{"compound": "In2TaAsO8", "space_group": "Cmmm", "system": "on the lattice of Ga2TaAsO8", "method": "AM05", "theoretical smallest direct gap [eV]": 1.843}
{"compound": "hexagonal LaTeF", "space_group": "P63/mmc", "method": "PBEsol", "elastic constant C13 [GPa]": 42.51, "elastic constant C33 [GPa]": 114.2, "elastic constant C44 [GPa]": 45.79, "Poisson's ratio (Hill average)": 0.269, "longitudinal speed of sound in a polycrystal [km/s]": 4.401, "transverse speed of sound in a polycrystal [km/s]": 2.474}
{"compound": "hexagonal ReIn", "space_group": "P6/mmm", "method": "r2SCAN", "density [g/cm³]": 12.25, "mean distance to the nearest neighbour [Å]": 2.768, "lattice constant a [Å]": 5.453, "lattice constant c [Å]": 4.755, "mean distance from the Re site to its 10 nearest neighbours [Å]": 2.776}
{"compound": "trigonal RbCsPtC2", "space_group": "P3m1", "method": "HSE06", "theoretical smallest direct gap [eV]": 1.950}
{"compound": "1T-TiTe2", "space_group": "P-3m1", "method": "PBEsol+DMFT", "largest lasting moment of a d shell in the paramagnet [μB]": 0.127, "largest instantaneous moment of a d shell [μB]": 1.545, "mass enhancement of the quasiparticles": 1.149}
{"compound": "monoclinic Ca2MgN2", "space_group": "C2/m", "system": "ε_biax = +1% in the (001) plane", "method": "LDA", "energy relative to the unstrained cell [meV/atom]": 1.676, "mean in-plane stress, positive in tension [GPa]": 1.563}
{"compound": "rhombohedral B4PAsSb2", "space_group": "R3m", "system": "uniaxial strain ε = -0.5% along [11-20]", "method": "PBEsol", "energy relative to the unstrained cell [meV/atom]": 0.300, "uniaxial stress, positive in tension [GPa]": -1.276}
{"compound": "cubic LiScIrAs", "space_group": "F-43m", "method": "RPA@r²SCAN", "formation energy [eV/atom]": -0.77}
{"compound": "rhombohedral BaMgBiBr", "space_group": "R-3m", "method": "PET-OMAD-S (machine-learned potential)", "bulk modulus [GPa]": 29}
{"compound": "tetragonal W3NbSi8", "space_group": "P4/mmm", "method": "PET-OMAD-S (machine-learned potential)", "volume [Å³/atom]": 13.6}
{"compound": "rhombohedral In5N2P2As", "space_group": "R3m", "system": "ε_biax = +1.6% in the (0001) plane", "method": "r2SCAN", "lowest optical phonon at the zone centre (negative if imaginary) [cm⁻¹]": 34.92}
{"compound": "tetragonal V4CrFe", "space_group": "P4/mmm", "method": "LDA", "density of states within about 0.2 eV of the Fermi level [states/eV per atom]": 0.650}
{"compound": "trigonal TiSnTe4", "space_group": "P3m1", "system": "at the lattice parameters of ZrSnTe4", "method": "HSE12+SOC", "density of states within about 0.2 eV of the Fermi level [states/eV per atom]": 0.133}
{"compound": "orthorhombic ZnPt2In", "space_group": "Pmm2", "system": "ε_biax = +1% in the (010) plane", "method": "r²SCAN+SOC", "density of states within about 0.2 eV of the Fermi level [states/eV per atom]": 0.267, "mean Fermi velocity [10⁵ m/s]": 10.31, "energy relative to the unstrained cell [meV/atom]": 2.258, "mean in-plane stress, positive in tension [GPa]": 2.115}
{"compound": "monoclinic AuAsO2", "space_group": "P21/m", "system": "ε_biax = +1.6% in the (001) plane", "method": "HSE06", "theoretical band gap [eV]": 2.29}
{"compound": "K2ZrTeO6", "space_group": "Fm-3m", "method": "r²SCAN+D3(BJ)", "static dielectric constant": 16.7}
{"compound": "rhombohedral Mg2Zn3S2Te3", "space_group": "R3m", "method": "r²SCANh+SOC", "theoretical band gap [eV]": 1.39}
{"compound": "Bi2Ti4O11", "space_group": "C2/m", "system": "-2% biaxial strain in the (001) plane", "method": "AM05", "theoretical band gap [eV]": 2.17, "measured": "unstrained Bi2Ti4O11 (monoclinic, C2/c): optical gap 3.24 eV (powder, UV-Vis diffuse reflectance)"}
{"compound": "orthorhombic CuSiSO2", "space_group": "Pmc21", "system": "external pressure of 4 GPa", "method": "PBEsol+D3", "remark": "doubtful: the run may have ended in a false, metastable or unconverged electronic or spin state", "magnetic moment [μB/atom]": 0.00}
{"compound": "monoclinic GaAl3N2P2", "space_group": "Pm", "method": "MACE-MPA-0 (machine-learned potential)", "remark": "without LO-TO splitting", "highest zone-center phonon [cm-1]": 568}
{"compound": "hexagonal MgZnO2", "space_group": "P-6m2", "method": "PET-MAD-S 1.6 (machine-learned potential)", "mean lattice thermal conductivity at 300 K [W/(m K)]": 31.12, "lattice thermal conductivity across the c axis at 300 K [W/(m K)]": 24.92, "lattice thermal conductivity along the c axis at 300 K [W/(m K)]": 43.51, "mean lattice thermal conductivity at 300 K with a single isotope of each element [W/(m K)]": 32.50}
{"compound": "trigonal Hf2ZrSnSe8", "space_group": "P3m1", "system": "+1.2% [11-20]/[0001] shear strain", "method": "r²SCAN+D3(BJ)", "mean distance to the nearest neighbour [Å]": 2.682, "shortest distance from Sn to its first shell of neighbours [Å]": 2.696, "longest distance from Sn to its first shell of neighbours [Å]": 2.701}
{"compound": "monoclinic Nb3SeTe8", "space_group": "C2/m", "method": "HISS", "theoretical band gap [eV]": 0.00}
{"compound": "Mg2Cd3ZnS6", "space_group": "P-4m2", "method": "PBEsol", "static dielectric constant": 8.5}